formula; case; method; remark; BDE at 0 K [eV]
vapor-phase elimination of atomic H from SiH₂(C₂H₄) to give SiH(C₂H₄); -; B2GP-PLYP-D3(BJ)//ωB97X-D3(BJ); not checked against measurements; 3.82
vapor-phase elimination of atomic Cl from InH₂Cl to give InH₂; -; ωB97M-V//ωB97X-D3(BJ); not checked against measurements; 4.22
gas-phase dissociation Ga(iPr)2 → Ga(iPr) + iPr; -; CCSD(T)//ωB97X-D3(BJ); not checked against measurements; 1.11
gas-phase dissociation MeNH2 → NHMe + H; parent molecule: methylamine; B2GP-PLYP-D3(BJ)//ωB97X-D3(BJ); not checked against measurements; 4.12
gas-phase dissociation RhMe2 → RhMe + CH3; -; B2GP-PLYP-D3(BJ)//ωB97X-D3(BJ); "not checked against measurements; a ground state's spin is unsure"; 2.38
gas-phase dissociation GeH2(thf) → GeH2 + THF; thf: tetrahydrofuran; PBE0-D3(BJ)//ωB97X-D3(BJ); not checked against measurements; 0.77
gas-phase dissociation Ti(NMe2)(OH) → Ti(OH) + NMe2; -; ωB97M-V//ωB97X-D3(BJ); "not checked against measurements; unsure, as CCSD(T) disagrees; a ground state's spin is unsure"; 3.54
the gas-phase dissociation nPr → C3H6 + H; parent molecule: propyl radical; r2SCAN-D4//ωB97X-D3(BJ); not checked against measurements; 1.59
cleavage of the Si(SH)₃–SH bond in gas-phase Si(SH)₄; -; B2GP-PLYP-D3(BJ)//ωB97X-D3(BJ); not checked against measurements; 3.63
gas-phase dissociation ScCp → Sc + Cp; -; PBE0-D3(BJ)//ωB97X-D3(BJ); not checked against measurements; 3.77
the gas-phase dissociation SiCl2Br → SiClBr + Cl; -; CCSD(T)//ωB97X-D3(BJ); not checked against measurements; 2.79
the gas-phase dissociation SiMe3Br → SiMe2Br + CH3; -; CCSD(T)//ωB97X-D3(BJ); not checked against measurements; 3.93
gas-phase dissociation AlMe(iPr) → Al(iPr) + CH3; -; CCSD(T)//ωB97X-D3(BJ); not checked against measurements; 1.85
splitting of MoI(g) into atomic molybdenum and atomic iodine; -; ωB97M-V//ωB97X-D3(BJ); "not checked against measurements; includes a large, rough spin-orbit shift"; 2.57
vapor-phase elimination of atomic Cl from BCl₂(NCO) to give BCl(NCO); -; CCSD(T)//ωB97X-D3(BJ); not checked against measurements; 5.07
vapor-phase elimination of atomic H from NHF₂ to give NF₂; -; B2GP-PLYP-D3(BJ)//ωB97X-D3(BJ); not checked against measurements; 3.00